Calculated properties

| Formula | Space group | Case | Theory | Remark | Mean Li–Si distance (defect Li to 3 Si neighbours) [Å] |
|---|---|---|---|---|---|
| diamond cubic elemental silicon | Fd-3m, #227 | platinum on a lattice site neighboring an interstitial lithium atom, net charge 0, Cs with pseudo-C3v symmetry | RPBE at r²SCAN's lattice | the ground state's spin is unsure; may depend on the cell's size and k-points | 2.453 |